First-principles data

DFT (LDA) gives chalcopyrite As$_2$MgSi (remark: doubtful: it includes the strain energy of another functional's geometry) a formation energy of -0.3 eV per atom.
DFT (PBEsol) predicts that MgRuAs (P-62m) (remark: without LO-TO splitting) has a highest optical phonon frequency at Γ of 304 cm^-1.
DFT (LDA) gives MoNb (Cmmm) an average DOS within approximately ±0.2 eV of the Fermi level of 0.581 states/eV per atom and a Fermi velocity averaged over the Fermi surface of 8.111 10⁵ m/s.
DFT (PBEsol) gives FePd2Cu (P4/mmm) (-1.5% uniaxial strain along [001]) a softest optical mode frequency at q = 0 (negative if unstable) of 113.5 cm^-1.
DFT (LDA) gives MgCdPb4S2Se4 (Cm) (remark: doubtful) an electron band mass of 0.25 m_e.
DFT (r2SCAN) gives HfTiZr6 (Cmmm) (on the lattice of HfTiNb6) an average DOS within approximately ±0.2 eV of the Fermi level of 1.173 states/eV per atom.
DFT (PBEsol) predicts that Nb$_2$TaTi (Pmmm) (keeping the TiTaW$_2$ lattice) has an EPC constant λ of 1.375 and an electron MFP at room temperature of 2.069 nm.
r2SCAN+D3(BJ)+SOC predicts that CrB-type GeY (Cmcm) (shear strain of +1.2% between the [010] and [100] directions) has an average DOS within approximately ±0.2 eV of the Fermi level of 0.449 states/eV per atom, a Fermi velocity averaged over the Fermi surface of 5.014 10⁵ m/s, a strain energy of 0.580 meV per atom and a shear stress of 0.687 GPa.
hybrid DFT (HSE06) predicts that BiYZr (I4/mmm) has an average volume per atom of 26 Å3/atom.
PET-OMat-S (machine-learned potential) gives AsPd$_5$Zn (P4/mmm) (remark: without LO-TO splitting) a highest optical phonon frequency at Γ of 231 cm^-1.
PET-OMat-S (machine-learned potential) predicts that LaZr$_3$ (P$\bar{6}$m2) has a formation energy of 0.1 eV per atom.
DFT (r2SCAN) predicts that Mg$_2$Pt (I4/mcm) (keeping the Mg$_2$Ni lattice) has a resistivity ρ at 300 K of 9 μΩ-cm.